Calculated properties

tetragonal tantalum trialuminide [No. 139], D0₂₂ lattice compressed along [100] under uniaxial stress, transverse and shear stresses relaxed by r2SCAN meta-GGA (remark: not checked against measurements) -> theoretical compressive strength at the first true-stress peak 21.4 GPa, nominal compressive strain at the stress maximum 11.6 %, ideal strength normalized by Young's modulus 0.094